First-principles data

Formula & System & Functional & Remark & Standard deviation of the initial-state In 1s core-level shift across atoms [eV] & Lowest initial-state In 1s BE shift relative to the site average [eV] & Highest In 1s binding energy shift from the atoms' average in the initial-state approximation [eV] \\
\hline
In-Ga-O in the amorphous phase (In:Ga at. ratio 1:2) & 24 In atoms, no defects, quench #4 & r2SCAN & not checked against measurements; a learned potential made the glass & 0.26 & -0.58 & 0.53 \\